{"compound": "Sr3PbTe4", "space_group": "P4/mmm", "method": "hybrid DFT (HSE06)", "calculated smallest direct gap [eV]": 1.848, "hole mass (harmonic mean over directions) [m_e]": 0.231}
{"compound": "indium nitride", "system": "-0.8% [112̄0] uniaxial strain", "method": "hybrid DFT (HSE06)", "calculated smallest direct gap [eV]": 0.714, "energy relative to the unstrained cell [meV/atom]": 0.076, "uniaxial stress, positive in tension [GPa]": -1.376, "expt.": "unstrained InN (P63mc): band gap = 0.7 eV (approximate)"}
{"compound": "CuPt-ordered GaP₀.₅As₀.₅", "space_group": "R3m", "method": "TPSSh", "calculated smallest direct gap [eV]": 1.753, "expt.": "GaP0.5As0.5 (alloy, F-43m): smallest direct gap = 2.04 eV (polycrystal, 1e+17 carriers per cm³, 300 K, electroreflectance)"}
{"compound": "tetragonal ordered Sn₀.₂₅Ge₀.₁₂₅Si₀.₆₂₅", "space_group": "P4̄2m", "method": "SCAN", "calculated smallest direct gap [eV]": 0.558}
{"compound": "orthorhombic HgCd₂SeTe₂", "space_group": "Imm2", "method": "r2SCAN0", "calculated smallest direct gap [eV]": 1.582}
{"compound": "tetragonal HfBa₂Se₄", "space_group": "I4/mmm", "system": "+1% (001) biaxial strain", "method": "DD-RSH-CAM", "calculated smallest direct gap [eV]": 1.625}
{"compound": "monoclinic YInSc₂N₄", "space_group": "P2/m", "method": "SCAN", "calculated smallest direct gap [eV]": 1.216}
{"compound": "monoclinic Sn₂AgCsO₃", "space_group": "C2", "method": "hybrid DFT (HSE06)", "calculated smallest direct gap [eV]": 1.928}